{"compound": "Cu (copper)", "space_group": "#225", "system": "substitutional P-P pair on Cu sites, 108-site supercell, 4.42 Å apart, on lattice sites 4.37 Å apart, sharing 2 host neighbours", "method": "DFT-r2SCAN", "change in relaxation volume upon pair formation [Å³]": 0.2, "maximum host-atom displacement [Å]": 0.04, "QTAIM atomic charge q(P) [e]": -0.56, "closest P-Cu contact [Å]": 2.50, "P off-site displacement [Å]": 0.03}